DFT results

Within DFT (r2SCAN), NH4FeF4 in I-4c2, No. 120 is found to have a largest atomic moment of 3.96 μB, a magnetisation of 0.00 T and a lead of parallel spins over the best other order of -131 meV per magnetic atom. CoRh3 in Pm-3m, No. 221 was studied in DFT (r2SCAN), where its largest atomic moment equals 2.30 μB, its magnetisation equals 0.83 T, its size of the spin polarisation at Fermi level equals 40 % and its lead of parallel spins over the best other order equals 20 meV per magnetic atom. CdMnI4 in I-4, No. 82 was studied in r²SCAN+rVV10, where its largest atomic moment equals 4.42 μB, its magnetisation equals 0.00 T and its lead of parallel spins over the best other order equals -1 meV per magnetic atom. Within DFT (r2SCAN), Zr5Bi3 in P6_3/mcm, No. 193 is found to have a largest atomic moment of 0.24 μB, a magnetisation of 0.08 T, a size of the spin polarisation at Fermi level of 16 % and a lead of parallel spins over the best other order of 14 meV per magnetic atom.